Simulation summary

CaCu2ZrO4(001) slab (P2/c); r2SCAN meta-GGA; ionization energy 4.6 eV
Cs2(SH)(SeH) (P42/m), (101) surface; r2SCAN+rVV10; ionization energy 4.7 eV
NaCoTiO4 (Pmmn), (010) surface, no spin; r2SCAN meta-GGA; ionization energy 2.0 eV
LaWN3(11-20) slab (R3c); r2SCAN meta-GGA; ionization energy 5.4 eV
GeSiB5 (C2), (100) surface; DFT (PBEsol); ionization energy 4.7 eV
Na3Ge3SbSi2O14(10-12) slab (P321); r2SCAN meta-GGA; ionization energy 5.9 eV
InI(010) slab (Cmcm); r2SCAN+rVV10; ionization energy 4.7 eV
NbSiO4(100) slab (I41/amd); r2SCAN meta-GGA; ionization energy 4.3 eV
CdBe3Te4(210) slab (Pmn21); r2SCAN+rVV10; ionization energy 5.5 eV
La2WO6(116) slab (I41/acd); r2SCAN meta-GGA; ionization energy 6.4 eV
NaSbSe2 (Fd-3m), (100) surface; r2SCAN meta-GGA; ionization energy 4.7 eV
HgAs2O6(10-12) slab (P-31m); r2SCAN+rVV10; ionization energy 7.6 eV